Crystal & Space group & System & Functional & Remark & Result \\
\hline
triclinic CuV$_2$O$_6$ & P-1 & - & Boltzmann equation in r2SCAN+U & without scattering by spins & ratio of the best direction's lattice thermal conductivity to the worst's at 300 K by the Boltzmann equation in r2SCAN+U 2.87; lattice thermal conductivity in its worst direction at 300 K by the Boltzmann equation in r2SCAN+U 2.73 W/(m K); mean lattice thermal conductivity in r2SCAN+U at 300 K 5.25 W/(m K) \\
monoclinic Dy$_2$MgReO$_6$ & P2$_1$/c & temperature: 300 & Boltzmann equation in r2SCAN+U & - & ratio of the best direction's lattice thermal conductivity to the worst's at 300 K by the Boltzmann equation in r2SCAN+U 1.14; mean width of the phonons, as a share of their frequency, in r2SCAN+U at 300 K 2.2 %; share of the lattice thermal conductivity that is tunnelling between modes in r2SCAN+U at 300 K 7.19 % \\